PBEsol+DMFT gives manganese distannide [I4/mcm] a largest lasting moment of a d shell in the paramagnet of 2.170 μB and a largest instantaneous moment of a d shell of 2.750 μB.

PBEsol+DMFT gives the (001) surface of Mn5Fe2 [C2/c] (9.4 Å film) a largest lasting moment of a d shell in the paramagnet of 3.144 μB and a largest instantaneous moment of a d shell of 3.420 μB.

PBEsol+DMFT gives the (110) surface of Ti-Cr-Rh compound Ti5CrRh4 [P4/mmm] (4.2 Å film) a largest lasting moment of a d shell in the paramagnet of 0.689 μB, a largest instantaneous moment of a d shell of 2.182 μB and a mass enhancement of the quasiparticles of 1.283.

PBEsol+DMFT predicts that cobalt tungsten silicide (Co2WSi2) [Fmmm] has a largest lasting moment of a d shell in the paramagnet of 0.145 μB, a largest instantaneous moment of a d shell of 1.328 μB and a mass enhancement of the quasiparticles of 1.220.

PBEsol+DMFT gives BaCrS3 [P63/mmc] a largest lasting moment of a d shell in the paramagnet of 1.991 μB and a largest instantaneous moment of a d shell of 2.561 μB.

PBEsol+DMFT gives niobium vanadium phosphide (NbVP8) [C2] a largest lasting moment of a d shell in the paramagnet of 0.631 μB, a largest instantaneous moment of a d shell of 1.965 μB and a mass enhancement of the quasiparticles of 1.429.

PBEsol+DMFT predicts that a germanium dopant on an aluminum site (Ge(Al)) (12-fold site) in Y-Co-Al compound YCoAl5 [P4/mmm] (1 in 20) has a largest lasting moment of a d shell in the paramagnet of 0.059 μB and a largest instantaneous moment of a d shell of 1.324 μB.

PBEsol+DMFT gives the Fe-Co-Pt-Ni compound FeCo2Pt3Ni2 [P4mm] a largest lasting moment of a d shell in the paramagnet of 2.434 μB and a largest instantaneous moment of a d shell of 2.698 μB.

PBEsol+DMFT predicts that calcium aluminum nickel oxide (Ca4Al5NiO13) [P1] (far pair) has a largest lasting moment of a d shell in the paramagnet of 2.686 μB and a largest instantaneous moment of a d shell of 2.733 μB.

PBEsol+DMFT predicts that anti-CdI2-type dititanium oxide has a largest lasting moment of a d shell in the paramagnet of 0.061 μB and a largest instantaneous moment of a d shell of 1.575 μB.

PBEsol+DMFT gives TiMnCu4Ga2 [P4/mmm] a largest lasting moment of a d shell in the paramagnet of 3.432 μB and a largest instantaneous moment of a d shell of 3.584 μB.

PBEsol+DMFT predicts that InNiSb [F-43m] has a largest lasting moment of a d shell in the paramagnet of 0.059 μB, a largest instantaneous moment of a d shell of 0.953 μB and a mass enhancement of the quasiparticles of 1.168.

PBEsol+DMFT predicts that a neutral Mo vacancy (site 2 of 3) in V3Mo5N8 [P-3m1] (32-atom cell) has a largest lasting moment of a d shell in the paramagnet of 0.274 μB and a largest instantaneous moment of a d shell of 1.722 μB.

PBEsol+DMFT gives the (110) surface of MnAgAl2 [P4/mmm] (7.9 Å film) a largest lasting moment of a d shell in the paramagnet of 3.281 μB and a largest instantaneous moment of a d shell of 3.466 μB.

PBEsol+DMFT predicts that the Y-Ru-Fe compound Y2RuFe3 [P6_3/mmc] has a largest lasting moment of a d shell in the paramagnet of 1.247 μB and a largest instantaneous moment of a d shell of 2.145 μB.

PBEsol+DMFT predicts that CoTeBr [Cm] has a largest lasting moment of a d shell in the paramagnet of 0.038 μB and a largest instantaneous moment of a d shell of 1.361 μB.